{"formula": "RbYFeBr6", "sg": "C2, #5", "xc": "r²SCAN+U+rVV10 shifted to the HSE06 gap", "refractive index at long wavelengths": 1.78, "electronic permittivity": 3.17, "refractive index at 589 nm": 1.82, "birefringence at long wavelengths": 0.024, "birefringence at 589 nm": 0.029, "Abbe number": 28}
{"formula": "Rb2LiCoF6", "sg": "Immm, #71", "xc": "r²SCAN+U shifted to the HSE06 gap", "refractive index at long wavelengths": 1.54, "electronic permittivity": 2.37, "refractive index at 589 nm": 1.56, "Abbe number": 40, "onset of direct absorption at 1 per μm [eV]": 4.27, "computed onset above band gap [eV]": 0.21}
{"formula": "NiMn2O8", "sg": "P-3, #147", "xc": "r²SCAN+U+rVV10 shifted to the HSE06 gap", "refractive index at long wavelengths": 2.50, "electronic permittivity": 6.24, "refractive index at 589 nm": 2.88, "birefringence at long wavelengths": 0.032, "birefringence at 589 nm": 0.039, "onset of direct absorption at 1 per μm [eV]": 2.41}
{"formula": "Sr2GeSe2S2", "sg": "Ama2, #40", "xc": "r²SCAN+rVV10 shifted to the HSE06 gap", "refractive index at long wavelengths": 2.29, "electronic permittivity": 5.25, "refractive index at 589 nm": 2.40, "birefringence at long wavelengths": 0.094, "birefringence at 589 nm": 0.115, "Abbe number": 15}
{"formula": "MnCl2·H2O", "sg": "Pnma, #62", "xc": "r²SCAN+U+rVV10 shifted to the HSE06 gap", "refractive index at long wavelengths": 1.71, "electronic permittivity": 2.92, "refractive index at 589 nm": 1.73, "birefringence at long wavelengths": 0.021, "birefringence at 589 nm": 0.022, "Abbe number": 45}
{"formula": "Na2Lu3(TeO3)4I3", "sg": "P2/c, #13", "xc": "r²SCAN shifted to the HSE06 gap", "refractive index at long wavelengths": 2.18, "electronic permittivity": 4.75, "refractive index at 589 nm": 2.28, "birefringence at long wavelengths": 0.021, "birefringence at 589 nm": 0.032, "Abbe number": 15}
{"formula": "NdSe2", "sg": "P21/c", "xc": "r²SCAN+rVV10 shifted to the HSE06 gap", "refractive index at long wavelengths": 3.44, "electronic permittivity": 11.9, "refractive index at 589 nm": 4.37, "birefringence at long wavelengths": 1.006, "birefringence at 589 nm": 1.847, "onset of direct absorption at 1 per μm [eV]": 1.77}
{"formula": "ZnBeTe2", "sg": "P3m1, #156", "xc": "r²SCAN+rVV10 shifted to the HSE06 gap", "refractive index at long wavelengths": 2.66, "electronic permittivity": 7.05, "refractive index at 589 nm": 2.84, "birefringence at long wavelengths": 0.062, "birefringence at 589 nm": 0.078, "onset of direct absorption at 1 per μm [eV]": 3.00}
{"formula": "Ra3As2S8", "sg": "P-3m1, #164", "xc": "r²SCAN+rVV10 shifted to the HSE06 gap", "refractive index at long wavelengths": 2.25, "electronic permittivity": 5.04, "refractive index at 589 nm": 2.35, "birefringence at long wavelengths": 0.039, "birefringence at 589 nm": 0.023, "onset of direct absorption at 1 per μm [eV]": 2.76}
{"formula": "C6H12N2O7P2", "sg": "P-1, #2", "xc": "r²SCAN+rVV10 shifted to the HSE06 gap", "refractive index at long wavelengths": 1.65, "electronic permittivity": 2.74, "refractive index at 589 nm": 1.68, "birefringence at long wavelengths": 0.181, "birefringence at 589 nm": 0.200, "Abbe number": 38}
{"formula": "K2FeCl4", "sg": "P2_1, #4", "xc": "r²SCAN+U+rVV10 shifted to the HSE06 gap", "refractive index at long wavelengths": 1.63, "electronic permittivity": 2.65, "refractive index at 589 nm": 1.65, "birefringence at long wavelengths": 0.016, "birefringence at 589 nm": 0.018, "Abbe number": 39}
{"formula": "La2Bi7O14", "sg": "P1, #1", "xc": "r²SCAN+rVV10 shifted to the HSE06 gap", "refractive index at long wavelengths": 2.38, "electronic permittivity": 5.66, "refractive index at 589 nm": 2.30, "birefringence at long wavelengths": 0.277, "birefringence at 589 nm": 0.213, "onset of direct absorption at 1 per μm [eV]": 1.34}
{"formula": "BaSr4Cu2N4", "sg": "P4/ncc, #130", "xc": "r²SCAN shifted to the HSE06 gap", "refractive index at long wavelengths": 2.73, "electronic permittivity": 7.46, "refractive index at 589 nm": 3.02, "birefringence at long wavelengths": 0.082, "birefringence at 589 nm": 1.192, "onset of direct absorption at 1 per μm [eV]": 0.81}
{"formula": "Tl3Mg2SbS6", "sg": "C2/m", "xc": "r²SCAN shifted to the HSE06 gap", "refractive index at long wavelengths": 3.02, "electronic permittivity": 9.10, "refractive index at 589 nm": 3.07, "birefringence at long wavelengths": 0.546, "birefringence at 589 nm": 0.107, "onset of direct absorption at 1 per μm [eV]": 0.64}
{"formula": "Ca3CuRhO6", "sg": "C2/c, #15", "xc": "r²SCAN shifted to the HSE06 gap", "refractive index at long wavelengths": 2.57, "electronic permittivity": 6.59, "refractive index at 589 nm": 1.42, "birefringence at long wavelengths": 0.511, "birefringence at 589 nm": 0.705, "onset of direct absorption at 1 per μm [eV]": 1.63}
{"formula": "PdF2-type zinc fluoride", "expt.": "ZnF2 (rutile, P42/mnm): refractive index = 1.497 (single crystal)", "xc": "r²SCAN shifted to the HSE06 gap", "refractive index at long wavelengths": 1.55, "electronic permittivity": 2.40, "refractive index at 589 nm": 1.56, "Abbe number": 84, "onset of direct absorption at 1 per μm [eV]": 7.07, "computed onset above band gap [eV]": 0.99}
{"formula": "Rb2MoBrCl6", "sg": "P1", "xc": "r²SCAN+U+rVV10 shifted to the HSE06 gap", "refractive index at long wavelengths": 2.16, "electronic permittivity": 4.69, "refractive index at 589 nm": 1.85, "birefringence at long wavelengths": 0.684, "birefringence at 589 nm": 0.315, "onset of direct absorption at 1 per μm [eV]": 1.06}
{"formula": "SrAg(CO3)2", "sg": "C2/c, #15", "xc": "r²SCAN shifted to the HSE06 gap", "refractive index at long wavelengths": 2.36, "electronic permittivity": 5.59, "birefringence at long wavelengths": 1.140, "birefringence at 589 nm": 1.357, "onset of direct absorption at 1 per μm [eV]": 1.49, "computed onset above band gap [eV]": 0.10}
{"formula": "C16H18ClNO", "sg": "P-1, #2", "xc": "r²SCAN+rVV10 shifted to the HSE06 gap", "refractive index at long wavelengths": 1.76, "electronic permittivity": 3.09, "refractive index at 589 nm": 1.80, "birefringence at long wavelengths": 0.271, "birefringence at 589 nm": 0.320, "Abbe number": 23}
{"formula": "AsOF3 (arsenic oxytrifluoride)", "sg": "P1, #1", "xc": "r²SCAN+rVV10 shifted to the HSE06 gap", "refractive index at long wavelengths": 1.54, "electronic permittivity": 2.37, "refractive index at 589 nm": 1.55, "birefringence at long wavelengths": 0.062, "birefringence at 589 nm": 0.066, "Abbe number": 65}
{"formula": "Ba3Mg2Cu2Sb4", "sg": "P-3m1", "xc": "r²SCAN+rVV10 shifted to the HSE06 gap", "refractive index at long wavelengths": 3.25, "electronic permittivity": 10.6, "refractive index at 589 nm": 4.31, "birefringence at long wavelengths": 0.298, "birefringence at 589 nm": 0.176, "onset of direct absorption at 1 per μm [eV]": 1.38}
{"formula": "Ba2OF2", "sg": "Ibam, #72", "xc": "r²SCAN shifted to the HSE06 gap", "refractive index at long wavelengths": 1.62, "electronic permittivity": 2.62, "refractive index at 589 nm": 1.64, "birefringence at long wavelengths": 0.037, "birefringence at 589 nm": 0.039, "Abbe number": 41}
{"formula": "B2 cesium auride", "xc": "r²SCAN shifted to the HSE06 gap with spin–orbit coupling", "refractive index at long wavelengths": 2.47, "electronic permittivity": 6.12, "refractive index at 589 nm": 3.08, "onset of direct absorption at 1 per μm [eV]": 1.60, "computed onset above band gap [eV]": 0.47, "onset of direct absorption at 10 per μm [eV]": 2.22}
{"formula": "SrCaAl4O8", "sg": "Imm2", "xc": "r²SCAN shifted to the HSE06 gap", "refractive index at long wavelengths": 1.65, "electronic permittivity": 2.73, "refractive index at 589 nm": 1.67, "birefringence at long wavelengths": 0.013, "birefringence at 589 nm": 0.013, "Abbe number": 60}